DFT results

At the PBEsol+DMFT level, LaRu2GeP [I4mm] (-1% biaxial strain in the (001) plane) shows a largest lasting moment of a d shell in the paramagnet of 0.072 μB, a largest instantaneous moment of a d shell of 1.452 μB and a mass enhancement of the quasiparticles of 1.074.
According to PBEsol+DMFT, CaMgNb2B8 [Immm] has a largest lasting moment of a d shell in the paramagnet of 0.063 μB, a largest instantaneous moment of a d shell of 1.668 μB and a mass enhancement of the quasiparticles of 1.036.
At the PBEsol+DMFT level, CrSnInF6 [P3] shows a largest lasting moment of a d shell in the paramagnet of 2.956 μB and a largest instantaneous moment of a d shell of 3.038 μB.
At the PBEsol+DMFT level, trichromium silicide (Cr3Si) [Pm-3n] (biaxially strained by -2.4% in the (001) plane) shows a largest lasting moment of a d shell in the paramagnet of 0.147 μB, a largest instantaneous moment of a d shell of 1.901 μB and a mass enhancement of the quasiparticles of 1.226.
At the PBEsol+DMFT level, CuNb2CS2 [P3m1] shows a largest lasting moment of a d shell in the paramagnet of 0.090 μB, a largest instantaneous moment of a d shell of 1.674 μB and a mass enhancement of the quasiparticles of 1.066.
According to PBEsol+DMFT, ferrous sulfide (FeS) [P6_3/mmc] has a largest lasting moment of a d shell in the paramagnet of 0.694 μB, a largest instantaneous moment of a d shell of 1.826 μB and a mass enhancement of the quasiparticles of 1.830.
At the PBEsol+DMFT level, SnGa2Mn6Si3 [Cmmm] shows a largest lasting moment of a d shell in the paramagnet of 1.639 μB, a largest instantaneous moment of a d shell of 2.417 μB and a mass enhancement of the quasiparticles of 3.416.
At the PBEsol+DMFT level, ZnCo2Zr2 [C2/m] shows a largest lasting moment of a d shell in the paramagnet of 0.156 μB, a largest instantaneous moment of a d shell of 1.423 μB and a mass enhancement of the quasiparticles of 1.191.